Computed values

Mg4Te3S (Cm) by GW (G0W0 from HSE06) -> theoretical E_gap 3.36 eV